Calculated properties

amorphous InGaZnO4, In atom (neighbours O at 2.00, 2.11, 2.17, 2.24 and 2.25 Å; nearest metal Ga at 3.09 Å; 2.81 Å from the defect) at interstitial H (charge +1; as a hydroxyl; nearest metals Zn at 2.4 Å, Ga at 2.5 Å, In at 2.8 Å, In at 2.9 Å and Zn at 2.9 Å) / r2SCAN meta-GGA (remark: not checked against measurements; a learned potential made the glass; includes a lasting rearrangement of the glass; without the cell's charged background, about 0.2 eV higher per unit of positive charge; with the core hole its sign may differ) / initial-state In 1s core-level binding energy shift relative to the In average in the defect-free film 0.18 eV / defect-induced initial-state shift in the In 1s binding energy of the same atom 0.36 eV